| Crystal | Symmetry | System | Functional | Result |
|---|---|---|---|---|
| CaMgGe | P4/nmm | - | PET-MAD-S 1.6 (machine-learned potential) | Voigt–Reuss–Hill shear modulus 37.36 GPa; Young's modulus (Voigt–Reuss–Hill average) 88.96 GPa; c11 102.5 GPa; c12 13.40 GPa; c13 28.53 GPa; c33 85.48 GPa |
| FeCo₂Ga | Fm-3m | +2.4% (001) biaxial strain, out-of-plane dimension fixed | PBEsol+DMFT | maximum long-time d-shell magnetic moment in the paramagnetic phase 2.628 Bohr magnetons; largest instantaneous d-shell moment m_inst 2.822 Bohr magnetons |
| Nb₂BP | P6₃/mmc | - | LDA | formation energy -0.91 eV/atom |
| WMo | P21/m | - | PBEsol+DMFT | maximum long-time d-shell magnetic moment in the paramagnetic phase 0.042 Bohr magnetons; largest instantaneous d-shell moment m_inst 1.731 Bohr magnetons; quasiparticle mass enhancement 1/Z 1.051 |